trigonal MgSc2Pd3 (space group #164) by DFT-r2SCAN → energy of formation -0.88 eV per atom